Computed values

We ran GGA-PBEsol on monoclinic HfO2 (remark: doubtful: it includes the strain energy of another functional's geometry) and found that its energy difference ΔE with respect to the fluorite structure is -69.53 meV atom⁻¹.
We ran MACE-MPA-0 (machine-learned potential) on anatase-type ZrO2 and found that its energy difference ΔE with respect to the fluorite structure is -53.65 meV atom⁻¹.